{"compound": "O-precovered Ru(0001) (0.25 ML, hcp sites, 2×2)", "system": "surface Ru atom (bonded to O and 9 Ru, and to Cl of the adsorbate; 1.1 Å below the adsorbate-free surface's top heavy atom; one of 2 alike) beside intact adsorbed WCl5, adsorbed at an areal density of 0.99/nm²", "method": "r2SCAN ΔSCF on r2SCAN+rVV10 geometries", "remark": "its lab check passed, but had no case like this", "core-level Ru 3d5/2 binding energy (from the Fermi level, calibrated to one measured line) [eV]": 280.13, "core-level Ru 3d5/2 binding-energy shift (relative to the substrate's own line) [eV]": 0.14, "initial-state part of the Ru 3d5/2 shift (relative to the substrate's own line) [eV]": 0.19, "final-state (screening) part of the Ru 3d5/2 shift (relative to the substrate's own line) [eV]": -0.05}
{"compound": "dehydrated amorphous SiO2 surface exposing strained silicon atoms and bearing 1.4 free OH groups per square nanometer", "system": "Zr atom (bonded to 4 N, and to O of the surface) of intact adsorbed Zr(NMe2)4, adsorbed at an areal density of 0.69/nm²", "method": "r2SCAN+rVV10", "remark": "one small patch, and a learned potential made the glass; the surface is metastable, as it has a lower form", "shortest bond length Zr-N [Å]": 2.03, "longest bond length Zr-N [Å]": 2.41, "bond length Zr-O (to the surface) [Å]": 2.07, "height above the adsorbate-free surface's top heavy atom [Å]": 1.3}
{"compound": "a-InZnO (In:Zn = 2:1)", "system": "In atom (neighbours O at 2.07, 2.12, 2.15 and 2.18 Å; H at 1.84 Å; nearest metal Zn at 3.23 Å; 1.84 Å from the defect) at an O vacancy holding two H (charge 0; as two H on metals; the missing O was bonded to 3 In and 1 Zn; nearest metals In at 2.0 Å, In at 2.1 Å, In at 2.4 Å, Zn at 2.7 Å and In at 3.3 Å)", "method": "r2SCAN", "remark": "not checked against measurements; a learned potential made the glass; with the core hole its sign may differ", "initial-state In 1s binding-energy shift (relative to its element's mean in the defect-free film) [eV]": 0.23, "initial-state In 1s binding-energy shift (relative to the same atom without the defect) [eV]": 0.07}
{"compound": "zinc blende polymorph of AlN with an anion-site As fraction of 2.08%", "system": "Al48N47As periodic cell, no epitaxial constraint, relaxed lattice", "method": "r2SCAN+rVV10", "mean Bader charge of Al [e]": 2.49, "mean Bader charge of N [e]": -2.49, "mean Bader charge of As [e]": -2.29}
{"compound": "4H-SiC", "space_group": "P63mc", "system": "B on C's site next to Sc on Si's site, 4H polytype, charge -1, spin 1/2, on the hexagonal site of C and the quasi-cubic site of Si, about Cs symmetry, nucleus: Sc with 3 C at 2.11 to 2.15 Å and 1 B at 2.15 Å, part of the defect, 2.15 Å from the atom with the most spin", "method": "HSE06", "net spin on the atom (in its Voronoi cell) [electrons]": 0.197, "net s spin on the atom (in its PAW sphere) [electrons]": 0.021, "net p spin on the atom (in its PAW sphere) [electrons]": 0.035, "net d spin on the atom (in its PAW sphere) [electrons]": 0.184}
{"compound": "product-side complex in the gas-phase protolytic ligand exchange RhF6 + HCOOH → Rh(HCOO)F5 + HF", "system": "quartet PES", "method": "PW6B95-D3(BJ)//ωB97X-D3(BJ)", "remark": "not checked against measurements", "enthalpy at 298 K relative to the separated reactants [kJ/mol]": -103.6}
{"compound": "InGaZnO4 in the amorphous phase", "system": "Zn atom (neighbours O at 1.96, 2.12 and 2.15 Å; H at 1.78 Å; nearest metal Zn at 2.51 Å; 1.56 Å from the defect) at an O vacancy holding one H (charge -1; as H on metal; the missing O was bonded to 1 Ga and 3 Zn; nearest metals Zn at 1.6 Å, Zn at 1.8 Å, Ga at 1.9 Å, Zn at 2.0 Å and In at 3.4 Å)", "method": "r2SCAN", "remark": "not checked against measurements; a learned potential made the glass; metals trap two of the electrons, and in HSE06 such forms are almost never as stable as charge +1; without the cell's charged background, about 0.2 eV higher per unit of positive charge; with the core hole its sign may differ", "initial-state Zn 1s binding-energy shift (relative to its element's mean in the defect-free film) [eV]": 0.79, "initial-state Zn 1s binding-energy shift (relative to the same atom without the defect) [eV]": 0.65}
{"compound": "shorted ZrN/Hf0.5Zr0.5O2/ZrN ferroelectric capacitor (Pca21 film, all layers (001)-oriented)", "system": "8 cation planes thick, ordered alloy, rock-salt ZrN strained to fit the film, abrupt single-domain model, polarization counted from cubic fluorite, polarized from bottom to top, with one O moved from the film's outermost layer into the electrode at the top interface, one per 53 Å², neutral cell", "method": "PBEsol with a finer k-mesh on r2SCAN+rVV10 geometries", "remark": "the same calculation in r2SCAN+rVV10 missed its lab check", "energy to move that O into the electrode [eV]": 3.18}
{"compound": "Ge(111), with one H on each top Ge atom", "system": "etch step (*Ge)GeBr3 + H2O(g) → *GeH + GeBr3(OH)(g) (H2O breaking the last Ge-Ge back bond), 1.25 nm² cell", "method": "HSE06-D3(BJ)//r2SCAN+rVV10", "remark": "its k-points omit Γ, so the gap may be too wide", "theoretical gap of the thin slab with its surface states (before the step) [eV]": 1.82, "highest occupied level of the slab (before the step, relative to vacuum) [eV]": -5.46, "lowest unoccupied level of the slab (before the step, relative to vacuum) [eV]": -3.64, "theoretical gap of the thin slab with its surface states (after the step, with any gaseous product gone) [eV]": 1.82, "highest occupied level of the slab (after the step, with any gaseous product gone, relative to vacuum) [eV]": -4.87, "lowest unoccupied level of the slab (after the step, with any gaseous product gone, relative to vacuum) [eV]": -3.05}
{"compound": "Si(100)-(2×1):Cl with one Cl per dimer atom", "system": "etch step Cl2(g) → Cl (held as an anion, near the surface but with no covalent bond to it) + Cl (on the site's neighbour Si and the site's own Si), with the surface's Si-Si (the named bond) parted (the first reaction of Cl2 near the Si-Si back bond of (*Ge)(*Si)SiCl2; once the site has reacted with 1 Cl2; Ge in place of one of the site's Si neighbours), 1.18 nm² supercell", "method": "r2SCAN+rVV10", "remark": "includes the strain of a crowded layer", "Cl-Cl distance at the transition state (a bond that the reaction breaks) [Å]": 2.08}
{"compound": "rearranged form of amorphous HfO2 with F, then modified (added HF: 0.8 per nm²)", "system": "recoil ejection of OH from the surface, single trajectory, recoil energy 11.13 eV, whole OH group kicked along the outward surface normal, 2 O–Hf bonds to the surface, group's O atom 2.52 Å below the topmost atom, 1.19 nm² cell, 0 K", "method": "r2SCAN molecular dynamics", "remark": "a learned potential made the glass", "force pulling the OH back (at 50.85 fs) [eV/Å]": 0.56, "force pulling the OH back (at 64.22 fs) [eV/Å]": 0.31}
{"compound": "gas-phase dissociation WCl5(py) → WCl4(py) + Cl", "system": "py: pyridine", "method": "PBE0-D3(BJ)//ωB97X-D3(BJ)", "remark": "not checked against measurements", "bond dissociation energy at 0 K [eV]": 2.78}